Calculated properties

## clean TiN(100), reaction Zr(NMe2)4 → C8H23N4Zr* + H* (by C-H scission, on the surface's metal atoms; Zr(NMe2)4 = tetrakis(dimethylamido)zirconium) at a full inhibitor layer of aniline (bound by aniline → C6H6N* + ½ H2; 4.5 per nm²), 1.78 nm² surface unit cell
rev-vdW-DF2//r²SCAN+rVV10 results
remark: not checked against measurements; a higher saddle may lie on the way; an unconfirmed saddle
transition-state energy (relative to the separated reactants): 2.59 eV
shift of the transition-state energy by the inhibitor (inhibited less uninhibited surface, each at its best site): 4.31 eV

## amorphous Si2N2O with 1.7 NH2, 3.4 OH and 3.4 NH per nm², reaction O-H* + MoCl5 → O-MoCl4* + HCl at a full inhibitor layer of (dimethylamino)trimethylsilane (bound by SiMe3(NMe2) + H* → SiC3H9* + C2H7N; 2.5 per nm²), 1.18 nm² cell
optB88-vdW//r²SCAN+rVV10 results
remark: not checked against measurements; its edge-sharing tetrahedra may be unusually reactive; one patch of a glass that a learned potential made; the slab has a lower form
transition-state energy (relative to the separated reactants): 1.81 eV
activation barrier (from the adsorbed state): 2.56 eV
shift of the transition-state energy by the inhibitor (inhibited less uninhibited surface, each at its best site): 2.75 eV
reaction energy (from the separated reactants to the adsorbed products): 1.27 eV
reaction energy (from the separated reactants to the separated products): 1.00 eV

## amorphous SiO2 with 4.1 OH per nm², reaction O-H* + MoO2Cl2 → O-MoO2Cl* + HCl at a full inhibitor layer of 2,2,6,6-tetramethyl-3,5-heptanedione (enol) (bound by Hthd + OH* → C11H19O2* + H2O; 1.4 per nm²), 1.45 nm² cell
r²SCAN+rVV10 results
remark: not checked against measurements; one patch of a glass that a learned potential made; the reference layer relaxed to a lower form; the slab has a lower form
transition-state energy (relative to the separated reactants): 0.18 eV
activation barrier (from the adsorbed state): 0.80 eV
reaction energy (from the separated reactants to the adsorbed products): -0.14 eV
reaction energy (from the separated reactants to the separated products): 0.22 eV

## amorphous Al2O3 with 7.2 OH per nm², reaction O-H* + MoCl5 → O-MoCl4* + HCl at a full inhibitor layer of (dimethylamino)dimethyl(octyl)silane (bound by SiMe2(nOct)(NMe2) + H* → SiC10H23* + C2H7N; 2.7 per nm²), less one molecule per cell,, 1.11 nm² cell
rev-vdW-DF2//r²SCAN+rVV10 results
remark: not checked against measurements; energies may be too low, as the slab itself rearranged; one patch of a glass that a learned potential made; the slab has a lower form
transition-state energy (relative to the separated reactants): 0.17 eV
activation barrier (from the adsorbed state): 0.92 eV
shift of the transition-state energy by the inhibitor (inhibited less uninhibited surface, each at its best site): 1.18 eV
reaction energy (from the separated reactants to the adsorbed products): -0.48 eV
reaction energy (from the separated reactants to the separated products): -0.67 eV

## W(110) (clean surface), reaction [C5H7O2]* + Ta(NMe2)5 → NMe2* + [C5H7O2]Ta(NMe2)4* (Ta(NMe2)5 = pentakis(dimethylamido)tantalum) at a full inhibitor layer of acetylacetone (enol) (bound by Hacac → C5H7O2* + ½ H2; 2.7 per nm²), less one molecule per cell,, 1.48 nm² surface unit cell
optB88-vdW//r²SCAN+rVV10 results
remark: not checked against measurements; from a constrained structure, not a true saddle
transition-state energy (relative to the separated reactants): 2.26 eV
activation barrier (from the adsorbed state): 3.45 eV

## a-Si3N4 slab terminated by NH2 (4.3 nm⁻²) and NH (4.3 nm⁻²), reaction [C4H10N]H* + HfCp(NMe2)3 → [C4H10N]Hf(C5H5)(NMe2)2* + HNMe2 (HfCp(NMe2)3 = (cyclopentadienyl)tris(dimethylamido)hafnium) at a full inhibitor layer of butylamine (bound by BuNH2 → C4H11N*; 1.7 per nm²), less one molecule per cell,, 1.16 nm² surface unit cell
optB88-vdW//r²SCAN+rVV10 results
remark: not checked against measurements; its edge-sharing tetrahedra may be unusually reactive; one patch of a glass that a learned potential made; the slab has a lower form
transition-state energy (relative to the separated reactants): -0.68 eV
activation barrier (from the adsorbed state): 0.78 eV
reaction energy (from the separated reactants to the adsorbed products): -0.95 eV
reaction energy (from the separated reactants to the separated products): -0.92 eV

## non-crystalline HfO2 with 6.7 surface OH groups per square nanometer, reaction [C5H7O2]* + Hf(NEtMe)4 → NEtMe* + [C5H7O2]Hf(NEtMe)3* (Hf(NEtMe)4 = tetrakis(ethylmethylamido)hafnium) at a full inhibitor layer of acetylacetone (enol) (bound by Hacac + OH* → C5H7O2* + H2O; 3.3 per nm²), less one molecule per cell,, 1.19 nm² surface unit cell
ωB97M-V//r²SCAN+rVV10 results
remark: not checked against measurements; from a constrained structure, not a true saddle; one patch of a glass that a learned potential made
transition-state energy (relative to the separated reactants): 1.15 eV

## Ru(0001) (clean surface), reaction Ta(NtBu)(NMe2)3 → Ta(NtBu)(NMe2)2* + NMe2* (Ta(NtBu)(NMe2)3 = (tert-butylimido)tris(dimethylamido)tantalum) at a full inhibitor layer of aniline (bound by aniline → C6H6N* + ½ H2; 1.9 per nm²), 1.57 nm² surface unit cell
r²SCAN+rVV10 results
remark: not checked against measurements; from a constrained structure, not a true saddle
transition-state energy (relative to the separated reactants): 0.17 eV
activation barrier (from the adsorbed state): 1.33 eV
shift of the transition-state energy by the inhibitor (inhibited less uninhibited surface, each at its best site): 3.82 eV

## Cu(111) (clean surface), reaction C2H3O2* + H2O → AcOH + OH* at a full inhibitor layer of acetic acid (bound by AcOH → C2H3O2* + ½ H2; 6.7 per nm²), 1.48 nm² surface unit cell
optB88-vdW//r²SCAN+rVV10 results
remark: r2SCAN+rVV10 missed its lab check on layers' densities and losses
transition-state energy (relative to the separated reactants): 0.13 eV
reaction energy (from the separated reactants to the adsorbed products): -0.29 eV
reaction energy (from the separated reactants to the separated products): 0.72 eV
desorption energy of the gaseous product: 1.00 eV

## hydroxylated monoclinic ZrO2(-111), with 4.5 bridging OH per nm², reaction O-H* + Ru(EtCp)2 → O-Ru(EtCp)* + EtCpH (Ru(EtCp)2 = bis(ethylcyclopentadienyl)ruthenium) at a full inhibitor layer of trimethoxy(propyl)silane (bound by Si(nPr)(OMe)3 + H* → SiC5H13O2* + CH4O; 2.3 per nm²), less one molecule per cell,, 1.33 nm² cell
ωB97M-V//r²SCAN+rVV10 results
remark: not checked against measurements
transition-state energy (relative to the separated reactants): 1.96 eV
activation barrier (from the adsorbed state): 3.35 eV
shift of the transition-state energy by the inhibitor (inhibited less uninhibited surface, each at its best site): 0.95 eV
reaction energy (from the separated reactants to the adsorbed products): 1.38 eV
reaction energy (from the separated reactants to the separated products): 1.10 eV

## bare Mo(110), reaction [C6H5N]H* + Mo(NtBu)2(NMe2)2 → [C6H5N]Mo(NtBu)2(NMe2)* + HNMe2 (Mo(NtBu)2(NMe2)2 = bis(tert-butylimido)bis(dimethylamido)molybdenum) at a full inhibitor layer of aniline (bound by aniline → C6H6N* + ½ H2; 2.6 per nm²), 1.54 nm² cell
optB88-vdW//r²SCAN+rVV10 results
remark: not checked against measurements; from a constrained structure, not a true saddle
transition-state energy (relative to the separated reactants): 0.66 eV
activation barrier (from the adsorbed state): 1.74 eV